Computed values

Ge3C in P-6m2, (11-20) surface, 9.0 Å film; PBEsol; mean distance to the nearest neighbour: 2.094 Å; distance between the film's outermost nuclei: 8.831 Å; shortest distance between two atoms: 1.354 Å
wurtzite InSb in P63mc, (11-20) surface, 4.6 Å film; PBEsol; mean distance to the nearest neighbour: 2.777 Å; distance between the film's outermost nuclei: 2.920 Å; shortest distance between two atoms: 2.777 Å
orthorhombic In$_5$N$_2$P$_3$(100) slab in Imm2, no. 44, 5.8 Å slab; PBEsol; mean distance to the nearest neighbour: 2.277 Å; distance between the film's outermost nuclei: 4.799 Å; shortest distance between two atoms: 2.079 Å
monoclinic MoTaAs$_2$I$_2$ in Cm, no. 8, atomically thin sheet, thickness 1 layer; PBE+D3(BJ); mean distance to the nearest neighbour: 2.642 Å; height between the outermost atoms: 3.554 Å; lattice constant a: 3.511 Å; lattice constant b: 6.098 Å
tetragonal SnSSe(110) slab in I4$_1$md, no. 109, 7.9 Å slab; PBEsol; mean distance to the nearest neighbour: 2.560 Å; distance between the film's outermost nuclei: 6.005 Å; shortest distance between two atoms: 2.477 Å
hexagonal PtNi(11-20) slab in P-6m2, no. 187, 6.7 Å slab; PBEsol; mean distance to the nearest neighbour: 2.469 Å; distance between the film's outermost nuclei: 5.229 Å; shortest distance between two atoms: 2.385 Å
rhombohedral InBiMnTe$_4$ in R3m, no. 160, atomically thin sheet, 2 monolayers; PBE+D3(BJ); mean distance to the nearest neighbour: 2.909 Å; height between the outermost atoms: 24.06 Å; mean spacing of the layers: 13.40 Å
Ga in Cmce, (001) surface, 7.0 Å film; PBE; mean distance to the nearest neighbour: 2.756 Å; distance between the film's outermost nuclei: 4.778 Å; shortest distance between two atoms: 2.727 Å
β-hafnium nitride bromide, atomically thin sheet, 3 monolayers; PBE+D3(BJ); mean distance to the nearest neighbour: 2.371 Å; height between the outermost atoms: 26.04 Å; mean spacing of the layers: 9.749 Å
monoclinic TiHfSiGe(010) slab in Pm, no. 6, 9.2 Å slab; PBEsol; mean distance to the nearest neighbour: 2.536 Å; distance between the film's outermost nuclei: 7.779 Å; shortest distance between two atoms: 2.459 Å
orthorhombic ZrPbS$_3$(010) slab in Pnma, no. 62, 5.6 Å slab; LDA; mean distance to the nearest neighbour: 2.466 Å; distance between the film's outermost nuclei: 5.932 Å; shortest distance between two atoms: 2.351 Å
tetragonal MoGeSi(110) slab in I4mm, no. 107, 11.6 Å slab; PBE; mean distance to the nearest neighbour: 2.584 Å; distance between the film's outermost nuclei: 9.495 Å; shortest distance between two atoms: 2.514 Å
tetragonal LaAlO$_3$ (lanthanum aluminate) in I4/mcm, no. 140, (100) slab, 5.4 Å slab; PBE; mean distance to the nearest neighbour: 1.958 Å; distance between the film's outermost nuclei: 4.624 Å; shortest distance between two atoms: 1.819 Å
Rb2ClBr in P4/mmm, (110) surface, 11.6 Å film; PBE; mean distance to the nearest neighbour: 3.450 Å; distance between the film's outermost nuclei: 8.925 Å; shortest distance between two atoms: 3.373 Å
monoclinic TaNSe(001) slab in P2$_1$/c, no. 14, 5.6 Å slab; PBEsol; mean distance to the nearest neighbour: 2.110 Å; distance between the film's outermost nuclei: 6.938 Å; shortest distance between two atoms: 1.880 Å
CsCl-type cesium bromide(110) slab in Pm-3m, no. 221, 15.0 Å slab; PBEsol; mean distance to the nearest neighbour: 3.643 Å; distance between the film's outermost nuclei: 11.96 Å; shortest distance between two atoms: 3.624 Å
rhombohedral TlErSeTe(11-20) slab in R3m, no. 160, 4.3 Å slab; PBE; mean distance to the nearest neighbour: 2.884 Å; distance between the film's outermost nuclei: 2.707 Å; shortest distance between two atoms: 2.719 Å
half-Heusler PdScSb(110) slab in F-43m, no. 216, 11.1 Å slab; PBEsol; mean distance to the nearest neighbour: 2.662 Å; distance between the film's outermost nuclei: 9.173 Å; shortest distance between two atoms: 2.564 Å
orthorhombic TiSi (titanium monosilicide) in Cmmm, no. 65, (100) slab, 7.3 Å slab; PBE; mean distance to the nearest neighbour: 2.629 Å; distance between the film's outermost nuclei: 5.505 Å; shortest distance between two atoms: 2.595 Å
monoclinic Ir$_5$Ru(100) slab in C2/m, no. 12, 8.8 Å slab; LDA; mean distance to the nearest neighbour: 2.639 Å; distance between the film's outermost nuclei: 6.473 Å; shortest distance between two atoms: 2.630 Å
CoAg, (11-20) film, about 8 Å thick ({110} on the underlying cubic axes), with Pd for the outermost Ag; PBE; mean distance to the nearest neighbour: 2.510 Å; height between the outermost atoms: 6.833 Å; distance from a replaced site to the nearest atom of the rest of the film: 2.676 Å
NaTl in Fd-3m, (001) surface, 3.7 Å film; PBEsol; mean distance to the nearest neighbour: 3.172 Å; distance between the film's outermost nuclei: 2.551 Å; shortest distance between two atoms: 3.024 Å
tetragonal SnSiO$_4$(100) slab in P-42$_1$m, no. 113, 6.7 Å slab; PBEsol; mean distance to the nearest neighbour: 1.790 Å; distance between the film's outermost nuclei: 6.514 Å; shortest distance between two atoms: 1.686 Å
Mg4ZnO5 in C2/m, (110) surface, 5.6 Å film; PBEsol; mean distance to the nearest neighbour: 1.932 Å; distance between the film's outermost nuclei: 5.093 Å; shortest distance between two atoms: 1.866 Å
orthorhombic BiPO$_4$ (bismuth phosphate) in Cmcm, no. 63, (001) slab, 3.6 Å slab; PBEsol; mean distance to the nearest neighbour: 1.659 Å; distance between the film's outermost nuclei: 2.461 Å; shortest distance between two atoms: 1.542 Å
trigonal AlInN$_2$(11-20) slab in P3m1, no. 156, 6.6 Å slab; r2SCAN; mean distance to the nearest neighbour: 1.926 Å; distance between the film's outermost nuclei: 5.545 Å; shortest distance between two atoms: 1.770 Å
rhombohedral In$_2$SeS in R3m, no. 160, atomically thin sheet, 3 monolayers; PBE+D3(BJ); mean distance to the nearest neighbour: 2.593 Å; height between the outermost atoms: 21.62 Å; mean spacing of the layers: 8.172 Å
Cu (copper), (001) slab, 10.9 Å slab; PBE; mean distance to the nearest neighbour: 2.554 Å; distance between the film's outermost nuclei: 9.045 Å; shortest distance between two atoms: 2.542 Å
trigonal AlBN$_2$(11-20) slab in P3m1, no. 156, 5.7 Å slab; PBE; mean distance to the nearest neighbour: 1.550 Å; distance between the film's outermost nuclei: 4.675 Å; shortest distance between two atoms: 1.450 Å
trigonal tellurium(0001) slab, 6.0 Å slab; PBE; mean distance to the nearest neighbour: 3.100 Å; distance between the film's outermost nuclei: 3.352 Å; shortest distance between two atoms: 3.100 Å
orthorhombic lanthanum gallate(001) slab, 8.3 Å slab; PBEsol; mean distance to the nearest neighbour: 2.023 Å; distance between the film's outermost nuclei: 7.422 Å; shortest distance between two atoms: 1.882 Å
ZrTiN2 in R-3m, (10-10) surface, 3.6 Å film; LDA; mean distance to the nearest neighbour: 2.032 Å; distance between the film's outermost nuclei: 2.426 Å; shortest distance between two atoms: 1.957 Å